Calculated properties

orthorhombic MnPtBi₂O₈ [Cmmm]; PET-OMat-S (machine-learned potential); lowest q = 0 optical phonon frequency ν_opt (minus sign if imaginary): -54.05 1/cm
tetragonal MnNiAl₂ [P4/mmm]; r2SCAN; volume: 12.7 Å³ per atom
rhodochrosite (MnCO3) [R-3c], +2% uniaxial strain along [0001], other dimensions held; LDA (remark: doubtful); directionally averaged hole effective mass (harmonic mean): 3.065 m_0
Hf2TaS5Te [P3m1]; rVV10; volume: 23.0 Å³ per atom
tetragonal CeCu₂Pb₂ [I4/mmm]; PBEsol; density: 10.22 g/cm^3; average nearest-neighbor distance: 2.773 Å; lattice parameter a: 4.445 Å; c: 11.22 Å; average Pb-site bond length (5 nearest neighbors): 2.662 Å
rhombohedral PtAu [R-3m]; TPSS; calculated E_g: 0.00 eV [experimental value: Au0.5Pt0.5 (alloy): band gap = 0 eV (metallic, no gap)]
tetragonal Mg₂Hg₃Se₅ [I-4m2]; WC; formation energy from the elements: -0.66 eV atom⁻¹
trigonal K₂BaMnV₂O₈ [P-3m1], under biaxial strain of -2% in the (11-20) plane; PBEsol+DMFT; largest long-lived d-shell local moment in the paramagnetic state: 4.752 μB; maximum instantaneous local moment of a d shell: 4.779 μB
Ir6Ge2Si [P-62m]; PET-OMat-S (machine-learned potential); formation energy from the elements: -0.05 eV atom⁻¹
rhombohedral RbBaCl₃ [R-3], in the RbPbCl₃ lattice; evGW0@r²SCAN; calculated E_g: 8.22 eV
Hf4AgIn3 [I4/mmm]; mBEEF (remark: doubtful: it includes the strain energy of another functional's geometry); formation energy from the elements: -0.21 eV atom⁻¹
hexagonal Ti₃Ru₂Mg₃ [P-62m]; r2SCAN; formation energy from the elements: -0.22 eV atom⁻¹
ZnSnCl6 [R-3], +3% biaxial strain in the (0001) plane, other dimensions held; HSE06; average nearest-neighbor distance: 2.470 Å; shortest Sn nearest-neighbour distance: 2.464 Å; maximum first-shell Sn–neighbour separation r_max: 2.464 Å
tetragonal RuAg₇ [I4/mmm]; MACE-MPA-0 (machine-learned potential); incompressibility: 99 GPa
PtCo3 [Pm-3m], -1.6% biaxial strain in the (110) plane; PET-OMat-S (machine-learned potential); total energy per atom referenced to zero strain: 10.26 meV per atom; half-trace of the in-plane stress tensor (compression negative): -9.800 GPa
NiPtSe2 [Pnnm]; WC; density of states within about 0.2 eV of the Fermi energy: 0.603 states/eV per atom
tetragonal HfMn₂P₂ [I4/mmm]; r²SCAN+SOC; density of states within about 0.2 eV of the Fermi energy: 0.648 states/eV per atom
monoclinic Cs₂UO₂Cl₄ [C2/m], under biaxial strain of +4.5% in the (010) plane; r2SCAN (remark: doubtful: two programs disagree under PBEsol); shortest Cs nearest-neighbour distance: 3.518 Å
trigonal Zr₅SSe₉ [P3m1], under biaxial strain of -1% in the (0001) plane; PET-OMat-S+D3(BJ) (machine-learned potential); total energy per atom referenced to zero strain: 1.916 meV per atom; half-trace of the in-plane stress tensor (compression negative): -1.306 GPa
dry ice (CO₂), under 1 GPa pressure; rVV10 (remark: doubtful); directionally averaged hole effective mass (harmonic mean): 3.900 m_0
tetragonal Ba₂CoAuN [P4/mmm]; PBEsol+DMFT; largest long-lived d-shell local moment in the paramagnetic state: 1.146 μB; maximum instantaneous local moment of a d shell: 1.825 μB; mass enhancement factor: 3.001
tetragonal Hg₂Be₃S₄Se [I-4m2]; PET-MAD-S 1.6 (machine-learned potential); G_VRH: 36.62 GPa; aggregate Young's modulus Y (VRH): 94.60 GPa; elastic tensor component C11: 129.4 GPa; elastic tensor component C12: 30.74 GPa; elastic tensor component C13: 60.39 GPa; elastic tensor component C33: 121.8 GPa
triclinic CoPtSe₄ [P1]; HSE06 (remark: doubtful: it includes the strain energy of another functional's geometry); total-energy difference E − E(ordered P2/m): 1.369 meV per atom
monoclinic YLuMg₂P₂O₂ [P2/m]; HSE06; onset energy of strong light absorption (abs. coeff. 10/μm): 4.160 eV; reflectance (589 nm): 20.04 %; n(589 nm): 2.621; imaginary part of the refractive index at 589 nm: 0.000; n(193 nm): 2.001; imaginary part of the refractive index at 193 nm: 2.735